Simulation summary

At the r2SCAN+D3(BJ) level, GaSCl [Amm2, orthorhombic] (-0.75% (001) biaxial strain) shows an effective mass of electrons of 0.32 m₀.
At the GGA-PBEsol level, magnesium mercury zinc sulfide (MgHg4Zn3S8) [P3m1, trigonal] shows an effective mass of electrons of 0.07 m₀.
According to r2SCAN meta-GGA, potassium strontium antimonide (KSrSb) [P4/nmm, tetragonal] has an effective mass of electrons of 0.26 m₀.
According to GGA-PBEsol, aluminum tin tantalum oxide (AlSn2TaO6) [Fm-3m, cubic] (fixed ScSn2TaO6 cell) has an effective mass of electrons of 0.25 m₀.
At the r2SCAN+D3(BJ) level, CCl2F3I [Cmce] (-1.2% uniaxial strain along [001]) (remark: doubtful) shows an effective mass of electrons of 3.69 m₀.
At the GGA-PBEsol level, In2S3 [R-3c] (+1.5% uniaxial strain along [0001], other dimensions held) shows an effective mass of electrons of 0.07 m₀.
According to r2SCAN+D3(BJ), aluminum gallium selenide (AlGaSe2) [Cm, monoclinic] (remark: doubtful) has an effective mass of electrons of 0.44 m₀.
At the GGA-PBEsol level, cesium calcium zinc sulfide (Cs2CaZn2S4) [C2/m, monoclinic] (-1% uniaxial deformation along [010]) shows an effective mass of electrons of 0.28 m₀.